Calculated properties

PET-OMat-S (machine-learned potential) gives RuGe [P63/mmc] a formation energy from the elements of 0.26 eV/atom. SevenNet-l3i5 (machine-learned potential) gives TiO2 [No. 152] a formation energy from the elements of -3.01 eV/atom. As measured, TiO2 (phase not stated) has a formation enthalpy of -944.7 kJ/mol (298 K). PBE+U gives PtFeF4 [No. 140] a formation energy from the elements of -1.80 eV/atom. GGA-PBE predicts that Mg3FeAl9As5 [No. 189] has a formation energy from the elements of -0.18 eV/atom. MACE-MPA-0 (machine-learned potential) gives fluorite-type Al2Cu a formation energy from the elements of -0.18 eV/atom. When Al2Cu (I4/mcm) is measured, the formation enthalpy is -9.75 kcal/mol (298 K). DFT-LDA predicts that TlPbI3 [No. 221] has a formation energy from the elements of -0.74 eV/atom. vdW-DF-cx predicts that TlAlSb2 [No. 115] has a formation energy from the elements of 0.05 eV/atom. rev-vdW-DF2 predicts that InB5N4P2 [No. 38] has a formation energy from the elements of 0.09 eV/atom. GGA-PBE gives A15 Nb3Ge a formation energy from the elements of -0.29 eV/atom. PET-OMat-S (machine-learned potential) gives PbGe3 [No. 63] a formation energy from the elements of 0.15 eV/atom. SCAN predicts that RuNb3O8 [Immm] (remark: doubtful: it includes the strain energy of another functional's geometry) has a formation energy from the elements of -2.55 eV/atom. GGA-PBE predicts that Sc6InAlN8 [No. 47] has a formation energy from the elements of -1.48 eV/atom. r2SCAN meta-GGA gives SrAgSCl [No. 129] a formation energy from the elements of -1.59 eV/atom. GGA-PBE gives Ta4NbN5 [P-6m2] (remark: doubtful: it includes the strain energy of another functional's geometry) a formation energy from the elements of -1.15 eV/atom. PET-MAD-S 1.6 (machine-learned potential) predicts that Y5Si3H [No. 193] has a formation energy from the elements of -0.81 eV/atom. GGA-PBE predicts that ZrTi3Ge4Si4 [C2] (remark: doubtful: it includes the strain energy of another functional's geometry) has a formation energy from the elements of -0.47 eV/atom. GGA-PBEsol gives an atomically thin sheet of Ti2W2MoS10 a formation energy from the elements of -1.00 eV/atom. MACE-MPA-0 (machine-learned potential) predicts that an atomically thin sheet of ZrSnS4 has a formation energy from the elements of -0.90 eV/atom. r2SCAN meta-GGA predicts that Pd4SiGe [No. 187] has a formation energy from the elements of -0.43 eV/atom. PET-MAD-S 1.6 (machine-learned potential) predicts that Zr3Si3N8 [No. 6] has a formation energy from the elements of -1.31 eV/atom. GGA-PBE predicts that LuTaO4 [Pc] has a formation energy from the elements of -3.27 eV/atom. r2SCAN meta-GGA gives BaPbZr2O6 [No. 99] a formation energy from the elements of -3.18 eV/atom. PBE+U predicts that Eu2ZnGe2O7 [P-421m] has a formation energy from the elements of -2.56 eV/atom. GGA-PBEsol gives LaLiOS [P4/nmm] a formation energy from the elements of -2.54 eV/atom.